Computed values

## CCHCHCHC_ad → CHCHCHC_ad + Cad step on the Ru/Si-terminated RuSi(110) slab (CsCl-type lattice)
harmonic transition-state theory on rev-vdW-DF2 results
remark: this method missed its lab check on barriers
log10 kf(200 °C) in s⁻¹: -4.5
log10 kf(300 °C) in s⁻¹: -1.4
log10 kf(400 °C) in s⁻¹: 0.7
lg(k_rev/s⁻¹) at 300 °C, site-normalised, unit coverages: 5.0

## MoO(NH2)(OH)* → MoO2(NH2)* + H* on the Mo/N-terminated β-Mo2N(001) surface
harmonic transition-state theory on optB88-vdW//rev-vdW-DF2 results
remark: the same calculation in rev-vdW-DF2 missed its lab check on barriers
log10 kf(200 °C) in s⁻¹: 4.1
log10 kf(300 °C) in s⁻¹: 5.6
log10 kf(400 °C) in s⁻¹: 6.7
lg(k_rev/s⁻¹) at 300 °C, site-normalised, unit coverages: -1.2

## splitting of chemisorbed CH2CHCHC into adsorbed CHCHCHC and a hydrogen adatom on Al-terminated θ-CuAl2(001)
harmonic transition-state theory on r2SCAN+rVV10//rev-vdW-DF2 results
remark: the same calculation in rev-vdW-DF2 missed its lab check on barriers
log10 kf(200 °C) in s⁻¹: -1.7
log10 kf(300 °C) in s⁻¹: 1.0
log10 kf(400 °C) in s⁻¹: 2.8
lg(k_rev/s⁻¹) at 300 °C, site-normalised, unit coverages: 5.2

## CHNCH2CH2N(a) → NCH2CH2N(a) + CH(a), NiAl(110), Al/Ni termination
harmonic transition-state theory on RPBE//rev-vdW-DF2 results
log10 kf(200 °C) in s⁻¹: 2.3
log10 kf(300 °C) in s⁻¹: 4.3
log10 kf(400 °C) in s⁻¹: 5.6
lg(k_rev/s⁻¹) at 300 °C, site-normalised, unit coverages: 2.1

## CH3C(C)C(C)CH2* + O* -> CH2C(C)C(C)CH2* + OH* on Ru (0001)
harmonic transition-state theory on RPBE//rev-vdW-DF2 results
log10 of the forward reaction rate per site in s⁻¹ at unit coverages and 200 °C: -4.0
log10 of the forward reaction rate per site in s⁻¹ at unit coverages and 300 °C: -1.1
log10 of the forward reaction rate per site in s⁻¹ at unit coverages and 400 °C: 1.0
lg(k_rev/s⁻¹) at 300 °C, site-normalised, unit coverages: 6.7

## the reaction Ta(CH3O)* → Ta* + CH3O* on N-terminated ε-TaN(10-11)
harmonic transition-state theory on optB88-vdW//rev-vdW-DF2 results
remark: the same calculation in rev-vdW-DF2 missed its lab check on barriers
log10 kf(200 °C) in s⁻¹: -0.8
log10 kf(300 °C) in s⁻¹: 1.4
log10 kf(400 °C) in s⁻¹: 3.0
lg(k_rev/s⁻¹) at 300 °C, site-normalised, unit coverages: 6.9

## dissociation of adsorbed RhH(PF3)3 into adsorbed Rh(PF3)3 and H on Rh(111)
harmonic transition-state theory on r2SCAN+rVV10//rev-vdW-DF2 results
remark: the same calculation in rev-vdW-DF2 missed its lab check on barriers; the slab's lower magnetic state isn't used
log10 kf(200 °C) in s⁻¹: 12.9
log10 kf(300 °C) in s⁻¹: 12.9
log10 kf(400 °C) in s⁻¹: 12.9

## reaction AlH2(CH3CH(CH3)O)* → AlH(CH3CH(CH3)O)* + H* on Al-terminated γ-TiAl(110)
harmonic transition-state theory on optB88-vdW//rev-vdW-DF2 results
remark: the same calculation in rev-vdW-DF2 missed its lab check on barriers; the saddle has no imaginary mode on a rigid slab
log10 kf(200 °C) in s⁻¹: 12.2
log10 kf(300 °C) in s⁻¹: 12.3
log10 kf(400 °C) in s⁻¹: 12.3
lg(k_rev/s⁻¹) at 300 °C, site-normalised, unit coverages: 8.4
log10 of the reactive sticking coefficient at 300 °C: 0.0

## H2* + Cl* → HCl* + H* step on the Al/Co-terminated (110) facet of CoAl
harmonic transition-state theory on r2SCAN+rVV10//rev-vdW-DF2 results
remark: the same calculation in rev-vdW-DF2 missed its lab check on barriers; only an estimate, as no saddle converged; the slab's lower magnetic state isn't used
log10 of the forward reaction rate per site in s⁻¹ at unit coverages and 200 °C: -2.9
log10 of the forward reaction rate per site in s⁻¹ at unit coverages and 300 °C: -0.7
log10 of the forward reaction rate per site in s⁻¹ at unit coverages and 400 °C: 0.9
lg(k_rev/s⁻¹) at 300 °C, site-normalised, unit coverages: 6.3

## dissociation of adsorbed CF3 into adsorbed CF2 and F on Cu(111)
harmonic transition-state theory on rev-vdW-DF2 results
remark: this method missed its lab check on barriers
log10 kf(200 °C) in s⁻¹: 8.0
log10 kf(300 °C) in s⁻¹: 8.9
log10 kf(400 °C) in s⁻¹: 9.5
lg(k_rev/s⁻¹) at 300 °C, site-normalised, unit coverages: 10.5

## dissociation of adsorbed CCHCHCHCHC into adsorbed CCHCHCHCC and H on Ir(111)
harmonic transition-state theory on optB88-vdW//rev-vdW-DF2 results
remark: the same calculation in rev-vdW-DF2 missed its lab check on barriers
log10 kf(200 °C) in s⁻¹: -0.5
log10 kf(300 °C) in s⁻¹: 2.1
log10 kf(400 °C) in s⁻¹: 4.0
lg(k_rev/s⁻¹) at 300 °C, site-normalised, unit coverages: 3.0

## Mo(CO)6* + O* -> Mo(CO)5* + CO2* on Mo (111)
harmonic transition-state theory on rev-vdW-DF2 results
remark: this method missed its lab check on barriers; a lower minimum lies just before the saddle
log10 of the forward reaction rate per site in s⁻¹ at unit coverages and 200 °C: -0.6
log10 of the forward reaction rate per site in s⁻¹ at unit coverages and 300 °C: 1.9
log10 of the forward reaction rate per site in s⁻¹ at unit coverages and 400 °C: 3.7

## surface dissociation step CH2NH* + * → CHNH* + H* on Co/Si-terminated CoSi(100)
harmonic transition-state theory on optB88-vdW//rev-vdW-DF2 results
remark: the same calculation in rev-vdW-DF2 missed its lab check on barriers
log10 kf(200 °C) in s⁻¹: 6.0
log10 kf(300 °C) in s⁻¹: 7.3
log10 kf(400 °C) in s⁻¹: 8.2
lg(k_rev/s⁻¹) at 300 °C, site-normalised, unit coverages: 10.3
log10 of the reactive sticking coefficient at 300 °C: 0.0

## dissociation of adsorbed Al(C2H5)I2 into Al(C2H5)I* and I* on Al-terminated Al3Ti(110)
harmonic transition-state theory on optB88-vdW//rev-vdW-DF2 results
remark: the same calculation in rev-vdW-DF2 missed its lab check on barriers
log10 kf(200 °C) in s⁻¹: 11.8
log10 kf(300 °C) in s⁻¹: 11.9
log10 kf(400 °C) in s⁻¹: 11.9
lg(k_rev/s⁻¹) at 300 °C, site-normalised, unit coverages: 11.9
log10 of the reactive sticking coefficient at 300 °C: 0.0

## reaction Ti(N(CH3)2)3(Cp)* + H* → Ti(N(CH3)2)2(Cp)* + HN(CH3)2* on Si-terminated C49-TiSi2(021) (axes a < c < b)
harmonic transition-state theory on RPBE//rev-vdW-DF2 results
remark: the saddle is only one stage's, and another may be higher; DFT didn't follow the whole path
log10 of the forward reaction rate per site in s⁻¹ at unit coverages and 200 °C: -1.7
log10 of the forward reaction rate per site in s⁻¹ at unit coverages and 300 °C: 0.8
log10 of the forward reaction rate per site in s⁻¹ at unit coverages and 400 °C: 2.6
lg(k_rev/s⁻¹) at 300 °C, site-normalised, unit coverages: -1.3

## dissociation of adsorbed CH2NH into adsorbed CHNH and H on W(110)
harmonic transition-state theory on optB88-vdW//rev-vdW-DF2 results
remark: the same calculation in rev-vdW-DF2 missed its lab check on barriers
log10 kf(200 °C) in s⁻¹: 10.6
log10 kf(300 °C) in s⁻¹: 11.1
log10 kf(400 °C) in s⁻¹: 11.5
lg(k_rev/s⁻¹) at 300 °C, site-normalised, unit coverages: 4.8
log10 of the reactive sticking coefficient at 300 °C: 0.0

## the reaction MoCl4* + Si* → MoCl3* + SiCl* on Si-terminated hexagonal MoSi2(10-11)
harmonic transition-state theory on optB88-vdW//rev-vdW-DF2 results
remark: the same calculation in rev-vdW-DF2 missed its lab check on barriers; the surface itself rearranges
log10 of the forward reaction rate per site in s⁻¹ at unit coverages and 200 °C: 9.2
log10 of the forward reaction rate per site in s⁻¹ at unit coverages and 300 °C: 9.8
log10 of the forward reaction rate per site in s⁻¹ at unit coverages and 400 °C: 10.2
lg(k_rev/s⁻¹) at 300 °C, site-normalised, unit coverages: 2.0

## decomposition of adsorbed Al(acac)Cl to adsorbed Al(acac) and an adsorbed chlorine atom on the Al/Ir-terminated (110) surface of IrAl, acac: acetylacetonate
harmonic transition-state theory on RPBE//rev-vdW-DF2 results
log10 kf(200 °C) in s⁻¹: 13.0
log10 kf(300 °C) in s⁻¹: 13.1
log10 kf(400 °C) in s⁻¹: 13.1
lg(k_rev/s⁻¹) at 300 °C, site-normalised, unit coverages: 6.8

## CH3C(O)CHC(CH2)O_ad → CH3C(O)CHCCH2_ad + O_ad on PtSi (011) (Si-terminated, axes b < a < c)
harmonic transition-state theory on RPBE//rev-vdW-DF2 results
log10 kf(200 °C) in s⁻¹: 2.5
log10 kf(300 °C) in s⁻¹: 4.5
log10 kf(400 °C) in s⁻¹: 5.9

## surface dissociation step Al(C2H5)F2* + * → Al(C2H5)F* + F* on Al/Rh-terminated RhAl(110)
harmonic transition-state theory on RPBE//rev-vdW-DF2 results
log10 kf(200 °C) in s⁻¹: 7.3
log10 kf(300 °C) in s⁻¹: 8.4
log10 kf(400 °C) in s⁻¹: 9.1
lg(k_rev/s⁻¹) at 300 °C, site-normalised, unit coverages: 11.6
log10 of the reactive sticking coefficient at 300 °C: -0.8

## surface dissociation step SiH3N(CH3)2* + * → SiH2N(CH3)2* + H* on Ni/Si-terminated NiSi(111)
harmonic transition-state theory on r2SCAN+rVV10//rev-vdW-DF2 results
remark: the same calculation in rev-vdW-DF2 missed its lab check on barriers; the saddle has no imaginary mode on a rigid slab; it probably has a faster way to split; the saddle is mainly another motion than the bond's breaking
log10 kf(200 °C) in s⁻¹: 11.7
log10 kf(300 °C) in s⁻¹: 11.8
log10 kf(400 °C) in s⁻¹: 11.8
lg(k_rev/s⁻¹) at 300 °C, site-normalised, unit coverages: 0.4
log10 of the reactive sticking coefficient at 300 °C: 0.0

## Me-amd* + SiCl3* formation from SiCl3N(C(CH3)(NCH3))(CH3)* on (111)-oriented, Si-terminated NiSi2, Me-amd: N,N'-dimethylacetamidinate
harmonic transition-state theory on RPBE//rev-vdW-DF2 results
remark: a lower, chelated state may have been missed; only an estimate, as no saddle converged; the reactant is unbound in this method, so this means little
log10 kf(200 °C) in s⁻¹: 1.7
log10 kf(300 °C) in s⁻¹: 3.8
log10 kf(400 °C) in s⁻¹: 5.2

## the reaction SiHOC(CH3)(CHC(CH3)(O))* → SiOC(CH3)(CHC(CH3)(O))* + H* on Ni(111)
harmonic transition-state theory on optB88-vdW//rev-vdW-DF2 results
remark: the same calculation in rev-vdW-DF2 missed its lab check on barriers
log10 kf(200 °C) in s⁻¹: 8.5
log10 kf(300 °C) in s⁻¹: 9.4
log10 kf(400 °C) in s⁻¹: 10.0
lg(k_rev/s⁻¹) at 300 °C, site-normalised, unit coverages: 8.6

## Si2H6_ads + F_ads → SiH3SiH2_ads + HF_ads over MnP-type RhSi(011) with Si termination (cell axes b < a < c)
harmonic transition-state theory on rev-vdW-DF2 results
remark: this method missed its lab check on barriers; the barrier may be far too high, as the path may not begin at the reactant's lowest pose; probably too high; only an estimate, as no saddle converged
log10 of the forward reaction rate per site in s⁻¹ at unit coverages and 200 °C: 3.7
log10 of the forward reaction rate per site in s⁻¹ at unit coverages and 300 °C: 5.8
log10 of the forward reaction rate per site in s⁻¹ at unit coverages and 400 °C: 7.3